{"formula": "WNbC2", "sg": "R-3m", "xc": "AM05", "remark": "doubtful: it includes the strain energy of another functional's geometry", "heat of formation [eV/atom]": -0.3}